First-principles data

Ir3O8Rh (space group Cmmm) by DFT (PBEsol) -> a 6.328 angstrom, b 6.351 angstrom, lattice parameter c 6.286 angstrom